DFT results

compound, symmetry, case, theory, remark, result
clean Si-Co-Si trilayer-terminated CoSi₂(111), -, "C atom (bonded to 2 H, N and C; one of 4 alike) of intact adsorbed Hf(NEtMe)4, coverage 0.91 per nm²", r2SCAN ΔSCF on r2SCAN+rVV10 geometries, "its lab check passed, but had no case like this; the hole is probably overscreened in this small cell; a charge-transfer final state, so the main line may lie higher", "core-level C 1s binding energy (from the Fermi level, calibrated to one measured line) 286.26 eV"
Pt in place of one Ir atom 2.2 Å below the Ir(111) surface, -, -, rev-vdW-DF2, -, height of Pt above the clean surface's top atoms -2.18 Å; displacement of Pt from the lattice site 0.00 Å; distance from Pt to the nearest Ir 2.74 Å; Bader charge of Pt -0.11 e; largest displacement of a host atom 0.06 Å
the aqueous equilibrium [Cu(C2H8N2)(H2O)3]²⁺ ⇌ [Cu(C2H8N2)(OH)(H2O)2]⁺ + H⁺, -, "ligand, in any protonation state: ethylenediamine", PBE0-D3(BJ)/SMD//B3LYP-D4 with 12 explicit outer waters, the same calculation in ωB97M-V/SMD missed its lab check; the method's mean absolute error on like measurements is 2.2 log units, pKa at 25 °C 6.2
N vacancy near the Si₃N₄/polar-Al₀.₂₅Ga₀.₇₅N interfaces, -, "1.4 Å into the amorphous Si3N4 from interface 2, the N face, (000-1), of Al0.25Ga0.75N against Si3N4, at a site bonded to 3 Si", r2SCAN, one site in one model; not converged with the cell's size; the same calculation in HSE06 missed its lab check, transition level above valence band of Al0.25Ga0.75N (+1/-1) 2.35 eV
Sr + Ru system (two neutral atoms in free space), -, "lowest electronic state found, relative to the separate atoms", scalar-relativistic r2SCAN, not checked against measurements, interaction energy (0.8 Å apart) 503.7 eV; interaction energy (0.9 Å apart) 307.0 eV; interaction energy (1 Å apart) 186.4 eV; interaction energy (1.1 Å apart) 113.9 eV; interaction energy (1.2 Å apart) 69.92 eV; interaction energy (1.3 Å apart) 42.64 eV
the gas-phase dissociative ionization e⁻ + Zr(MeCp)(OMe) → Zr(OMe)⁺ + MeCp + 2 e⁻, -, -, ωB97M-V//ωB97X-D3(BJ), not checked against measurements, thermochemical threshold energy at 0 K 10.35 eV
monoclinic P21/c Hf₀.₅Zr₀.₅O₂ co-doped with Ga (12.5%) and Ta (12.5%) on the cation sublattice, -, "stress-free, one quasi-random Hf12Zr12Ga4Ta4O64 cell", HSE06, not checked against measurements, calculated band gap (counting any defect levels) 5.04 eV
gaseous AsH2(NEtMe), -, name: (ethylmethylamino)arsine, CCSD(T)//ωB97X-D3(BJ), not checked against measurements; spin-contaminated; the ion is at best metastable, anion vertical detachment energy 0.70 eV
Hf(NMe2)4 adsorbed on bare In0.5Ga0.5As(110), -, "coverage 0.51 per nm², intact", HSE06-D3//r2SCAN+rVV10, the same calculation in r2SCAN+rVV10 missed its lab check; the alloy is an ordered stand-in, adsorption energy (negative if bound) -2.24 eV
2H-molybdenum(IV) sulfide, "P6₃/mmc, #194", "substitutional Cl impurity at the S site (Cl_S), 2H polytype, at the measured lattice, charge +1, atom: Mo with 5 S at 2.39 to 2.40 Å and 1 Cl at 2.47 Å, 2.5 Å from the defect", PBEsol ΔSCF on r2SCAN geometries, "such values missed their lab check, which had only other elements", core-level Mo 3d binding-energy shift (relative to the perfect crystal) 0.58 eV
amorphous In-Zn oxide (In:Zn = 1:5), -, "Zn atom (bonded to 4 O at 1.93 to 2.00 Å) (the higher in coupling of 2 such), defect-free, quenched sample 2", r2SCAN with semicore states, such values missed their lab check; a learned potential made the glass, quadrupole coupling C_Q of ⁶⁷Zn 15.8 MHz
a shorted capacitor of wurtzite AlN (0001) between Hf-ended HfN(111) electrodes, -, "8 cation planes thick, rock-salt HfN strained to fit the film, abrupt single-domain model", r2SCAN+rVV10, not checked against measurements, out-of-plane electric field in the film (negative if it opposes the polarization) 9.4 MV/cm